First-principles data

Within HSE06 hybrid DFT, CoMg₂K₃F₉ (space group P3̄m1, no. 164) is found to have a largest sphere-integrated Co moment magnitude of 2.66 μ_B.